Computed values

compound & symmetry & system & functional & nearest-neighbor distance averaged over all atoms [Å] & geometric slab thickness excluding atomic radii [Å] & minimum interatomic distance [Å] \\
\hline
V11Fe & Immm & (001) surface, 18.6 Å film & r2SCAN meta-GGA & 2.493 & 16.47 & 2.411 \\